- Ca3Al2As4 in No. 15: r2SCAN+rVV10 modulus of rigidity 35 GPa, Young's modulus 88 GPa
- ZrFe6Ge4 in No. 166: r2SCAN meta-GGA modulus of rigidity 61 GPa, Young's modulus 161 GPa
- NaWO3 in No. 221: r2SCAN meta-GGA modulus of rigidity 114 GPa, Young's modulus 294 GPa
- Mn6GeSi in No. 123: r2SCAN meta-GGA modulus of rigidity 93 GPa, Young's modulus 227 GPa
- Sc4SiTe3 in No. 13: r2SCAN+rVV10 modulus of rigidity 42 GPa, Young's modulus 106 GPa
- Y3ZrN4 in No. 65: r2SCAN meta-GGA modulus of rigidity 144 GPa, Young's modulus 345 GPa
- PrPd2As2 in I4/mmm: GGA-PBEsol modulus of rigidity 41 GPa, Young's modulus 111 GPa
- Zr2CuAl5 in No. 55: r2SCAN meta-GGA modulus of rigidity 88 GPa, Young's modulus 210 GPa
- Ho5Ni2Sb in No. 140: r2SCAN meta-GGA modulus of rigidity 26 GPa, Young's modulus 69 GPa
- CaCd(CO3)2 in No. 148: r2SCAN meta-GGA modulus of rigidity 34 GPa, Young's modulus 92 GPa
- kagome Fe3Sn2: r2SCAN meta-GGA modulus of rigidity 42 GPa, Young's modulus 108 GPa
- V2MnSi6 in C222: r2SCAN meta-GGA modulus of rigidity 161 GPa, Young's modulus 373 GPa
- CdSc2O4 in No. 62: r2SCAN meta-GGA modulus of rigidity 52 GPa, Young's modulus 140 GPa
- Sc5HfN6 in No. 12: r2SCAN meta-GGA modulus of rigidity 177 GPa, Young's modulus 421 GPa
- Cs2GeO2Se in No. 2: r2SCAN+rVV10 modulus of rigidity 9 GPa, Young's modulus 23 GPa
- WAlGe in No. 153: r2SCAN meta-GGA modulus of rigidity 126 GPa, Young's modulus 310 GPa